DFT results

| Compound | Space group | Case | Functional | Mean nearest-neighbour distance [Å] | min. Te–1NN distance [Å] | Maximum distance from Te to its first-shell neighbors [Å] |
|---|---|---|---|---|---|---|
| Mo2SSeTe2 | Cm | +2.25% shear strain between [100] and [010] | rVV10 | 2.568 | 2.736 | 2.773 |